Simulation summary

Calculations on Ta5Nb3Mn4In4 (I4mm) with GAM (remark: doubtful: it includes the strain energy of another functional's geometry) yield an energy relative to the composition-weighted average of Nb$_2$MnIn and Ta$_2$MnIn in their P4/mmm forms of 0.145 meV atom⁻¹.